First-principles data

When Zr₄Ru (space group I4/m) is calculated with hybrid DFT (HSE06) (remark: doubtful: it includes the strain energy of another functional's geometry), the ΔHf is -0.31 eV per atom.
We ran DFT (r2SCAN) on SrCa₃Rh (space group P-1) and found that its ΔHf is -0.21 eV per atom.